Within r²SCAN on r²SCAN+rVV10 geometries, reacted hexafluorobutadiene (split into C4F5 (on N) and F (on Si)) on NH$_{2}$/NH-terminated a-Si$_{3}$N$_{4}$ (4.3 NH$_{2}$ nm⁻², 4.3 NH nm⁻²) (coverage 0.86 × 10¹⁴ cm⁻²) (remark: one small patch, and a learned potential made the glass; the surface is metastable, as it has a lower form; other products may be lower) is found to have a shift of the vacuum level by the adsorbate (relative to the adsorbate-free surface) of 1.12 eV.
Within r²SCAN on r²SCAN+rVV10 geometries, intact adsorbed acetone on bare α-Al2O3(0001) (coverage 0.73 per nm²) is found to have a shift of the vacuum level by the adsorbate (relative to the adsorbate-free surface) of -1.00 eV.
Reacted AlMe2Cl (split into CH3AlCl (on Si) and CH3 (on Si)) on bare Si(100), with buckled dimers (p(2×2)) (coverage 0.85 per nm²) was studied in r²SCAN on r²SCAN+rVV10 geometries (remark: other products may be lower), where its shift of the vacuum level by the adsorbate (relative to the adsorbate-free surface) equals 0.32 eV.
Within r²SCAN on r²SCAN+rVV10 geometries, the adsorbed product of the step B-O-H* + Hf(NMe2)4 → B-O-Hf(NMe2)3* + HNMe2 (earlier: BCl3 binds at O-H and loses Cl as HCl, then H2O replaces the grafted group's Cl with OH, releasing HCl (twice)) on α-cristobalite SiO2(101) with 4.9 single silanols per nm² (coverage 0.61 per nm²) (remark: the product may have lower forms) is found to have a shift of the vacuum level by the adsorbate (relative to the adsorbate-free surface) of -0.34 eV.
Within r²SCAN on r²SCAN+rVV10 geometries, the adsorbed product of the step O-H* + Hf(NEt2)4 → O-Hf(NEt2)3* + HNEt2 on monoclinic HfO$_{2}$($\bar{1}$11) hydroxylated to 2.3 bridged and 2.3 terminal OH groups/nm² (coverage 0.76 × 10¹⁴ cm⁻²) (remark: the product may have lower forms) is found to have a shift of the vacuum level by the adsorbate (relative to the adsorbate-free surface) of -0.68 eV.
Within r²SCAN on r²SCAN+rVV10 geometries, the adsorbed product of the step O-H* + O-GaMe2* → (O)2GaMe* + CH4 (earlier: GaMe3 binds at O-H and loses Me as CH4) on amorphous InGaZnO4 with 6.9 OH per nm² (coverage 0.86 per nm²) (remark: one small patch, and a learned potential made the glass; the surface is metastable, as it has a lower form; the product may have lower forms) is found to have a shift of the vacuum level by the adsorbate (relative to the adsorbate-free surface) of 0.15 eV.